Q: What does DFT-r2SCAN give for WCr2PtN (P4/mmm)?
A: The volume per atom is 12.6 Å^3/atom.

Task: estimate the HLE17 result for AuCu₃ (I4/mmm) (+4.5% axial strain along [001] at fixed cross-section).
Answer: density of electronic states g(E) within roughly 0.2 eV on either side of the Fermi level 0.257 states/eV per atom and ⟨vF⟩ 12.20 10⁵ m/s

Task: estimate the AM05 result for RuAl2 (I4/mmm) (+2% uniaxial strain along [110], other dimensions held).
Answer: elastic strain energy 5.814 meV atom⁻¹ and uniaxial tensile stress (negative in compression) 6.708 GPa

Task: estimate the PET-OMat-S (machine-learned potential) result for Sr3As2 (Fdd2) (remark: without LO-TO splitting).
Answer: ω_max(Γ) 164 1/cm

Task: estimate the TPSS result for InNbCN (P6̄m2).
Answer: density of electronic states g(E) within roughly 0.2 eV on either side of the Fermi level 0.601 states/eV per atom

Task: estimate the DFT-r2SCAN result for Ag₄TeO₅ (I4).
Answer: volume per atom 13.7 Å^3/atom

Task: estimate the PET-OMat-S+D3(BJ) (machine-learned potential) result for He (Im3̄m) (under 2 GPa pressure).
Answer: volume per atom 9.3 Å^3/atom

Task: estimate the AM05 result for FeSbO4 (I41md).
Answer: maximum local spin moment 3.732 Bohr magnetons

Task: estimate the DFT-PBEsol result for CrCu2ZnN (P4/mmm) (-1.5% biaxial strain in the (001) plane).
Answer: magnetic moment 0.24 μB/atom

Q: What does HSE06+D3 give for HfPt₂S₂Se₄ (P3m1) (under 1.5 GPa pressure)?
A: The theoretical minimum vertical band gap is 1.365 eV.

Q: What does vdW-DF3-opt2 give for BaCuSO (Pmmm) (-1.5% axial strain in the [001] direction)?
A: The volume per atom is 19.9 Å^3/atom.

Task: estimate the PET-OMat-S (machine-learned potential) result for TiNiAl (P63/mmc).
Answer: G_VRH 45.00 GPa, E_Hill 121.3 GPa, second-order elastic constant C11 241.0 GPa, second-order elastic constant C12 105.1 GPa, second-order elastic constant C13 93.76 GPa and second-order elastic constant C33 156.8 GPa